We ran PBEsol on Y₂SiS in R-3m and found that its density is 4.436 g/cm³, its mean distance to the nearest neighbour is 2.811 Å, its lattice constant a is 3.956 Å, its lattice constant c is 19.72 Å and its mean distance from the Si site to its 6 nearest neighbours is 2.819 Å. We ran r²SCAN on SrCaMgPSb in Cmc2₁ and found that its density is 3.529 g/cm³, its mean distance to the nearest neighbour is 2.804 Å, its lattice constant a is 4.424 Å, its lattice constant b is 16.86 Å, its lattice constant c is 7.691 Å and its mean distance from the P site to its 6 nearest neighbours is 2.888 Å. When Ba₃Sr₅Sn₁₆ in Pm is calculated with PBEsol, the density is 6.027 g/cm³, the mean distance to the nearest neighbour is 3.108 Å, the lattice constant a is 9.189 Å, the lattice constant b is 7.097 Å, the lattice constant c is 11.62 Å and the β of the conventional cell is 90.66 °. We ran r²SCAN on Ba₂SrCd₂ in P-3m1 and found that its density is 4.582 g/cm³, its mean distance to the nearest neighbour is 3.470 Å, its lattice constant a is 5.796 Å, its lattice constant c is 7.314 Å and its mean distance from the Cd site to its 11 nearest neighbours is 3.680 Å.